When Ga-site Ti complexed with a missing O atom (Ti_Ga–V_O) in beta-gallium sesquioxide (on the Ga site with 6 O neighbours at a mean 2.00 Å and the O site with 4 Ga neighbours at a mean 2.01 Å, net spin 0 μB at charge +3 and 1 μB at charge +2) is calculated with HISS (remark: one charge is never the lowest (negative U); the pair isn't bound at some charges; such values missed their lab check), the emission linewidth at 0 K for electron capture by the +3 charge state is 0.64 eV.
We ran r2SCAN on a substitutional Mg dopant complexed with a substitutional Sn dopant (Mg_C–Sn_C) in carbon (C) in Fd-3m, cubic (in its lowest form at each charge) and found that its lowest principal value of the elastic dipole tensor for q = -1, E_F = E_VBM (positive = expansive) is 28.5 eV, its middle eigenvalue of the elastic dipole tensor, charge state -1, E_F at the valence band maximum (positive for lattice expansion) is 72.5 eV and its largest eigenvalue of the defect force-dipole tensor at charge -1, with the Fermi level at the valence band edge (positive when the defect expands the lattice) is 106.0 eV.
When the reaction N-H* + FeCp2 → N-Fe(C5H5)* + CpH (first ligand exchange) on (0001) surface of β-Si3N4 covered by 6.0 NH2 and 6.0 NH per nm² (1.50 nm² cell) is calculated with HSE06-D3(BJ)//r2SCAN+rVV10 (remark: not checked against measurements), the adsorption energy before reaction (negative if bound) is -0.57 eV, the E_rxn (separated products vs. separated reactants) is 0.96 eV and the reaction energy for the lowest-energy site found, between separated reactants and separated products is 0.46 eV.
When the etch step Cl(g) → Cl (on the site's own Ge), with none of the surface's bonds parted, though Ge-Ge is stretched to 3.0 Å (the first reaction of Cl• near the Ge-Si dimer bond of (*Ge)2(*SiCl)GeCl) on Si0.5Ge0.5(100)-(2×1), with one Cl on each dimer atom (at a site where one Ge atom starts bonded to Cl at 2.16, Ge at 2.44, Ge at 2.45, Si at 2.47 Å, 1.22 nm² cell) is calculated with rev-vdW-DF2//r2SCAN+rVV10 (remark: not checked against measurements; a structure isn't fully relaxed; its electronic state is in doubt; one random arrangement of the alloy; without the halogen atom's spin-orbit coupling), the ΔE_rxn (separated reactants → product) is -1.59 eV.